With GGA-PBEsol, we obtain for a (10-10) slab of 2H-AlP (13.4 Å thick) a surface energy of 0.87 J/m².
With PBE+D3(BJ), we obtain for a Bi(Te) center (site 4 of 8) in WMoTe4 (Pm) (1/16 substitution) a lattice parameter along the a axis of 6.301 Å, a b-axis length of 3.470 Å, a c-axis length of 13.30 Å, an average distance from the dopant site to its 3 nearest neighbors of 2.849 Å and a ΔV_atom/V_atom of -0.393 %.
Calculations on Zr2SSe2Te (Pm) with vdW-DF-C09 (remark: doubtful) yield a density of states within about 0.2 eV of the Fermi energy of 0.142 states/eV per atom.
With HSE, we obtain for a (11-20) slab of Pb2SSe (R-3m) (8.5 Å thick) an electron affinity χ of 3.24 eV.
Calculations on a (0001) slab of hcp Co (12.1 Å thick) with LDA (VWN) yield a net spin moment of 1.64 μB per atom.
Calculations on a neutral V(C) center (site 3 of 5) in Al4HfZrC5 (R3m) (33 atoms per supercell) with GGA-PBEsol yield a density of states within about 0.4 eV of the Fermi energy of 0.178 states/eV per atom.
Calculations on a (100) slab of Ag2GeO3 (Pmmn) (9.1 Å thick) with GGA-PBE (remark: doubtful: it includes the strain energy of another functional's geometry) yield a surface energy of 0.52 J/m².
Calculations on Li substituting for Mg in InGaMgO4 (R3m) (1 in 4) with GGA-PBE yield a lattice parameter along the a axis of 3.387 Å, a c-axis length of 25.53 Å, an average distance from the dopant site to its 4 nearest neighbors of 2.039 Å and a ΔV_atom/V_atom of -0.016 %.